Calculated properties

With optB88-vdW, we obtain for HfSeTe (P3m1, #156) (remark: without LO-TO splitting) a highest optical phonon frequency at Γ of 190 1/cm.
Calculations on Ca₂ZnNi₂ (Immm, #71) (ε_biax = +1.6% in the (100) plane) with SevenNet-l3i5 (machine-learned potential) (remark: without LO-TO splitting) yield a highest optical phonon frequency at Γ of 218 1/cm.
Calculations on ordered HgS₀.₂₅Se₀.₂₅Te₀.₅ (P4̄2m, #111) with Stillinger-Weber (force field) (remark: without LO-TO splitting) yield a highest optical phonon frequency at Γ of 323 1/cm.
Calculations on Sc₂NbVO₇ (Cm, #8) with GGA-PBEsol (remark: without LO-TO splitting) yield a highest optical phonon frequency at Γ of 817 1/cm.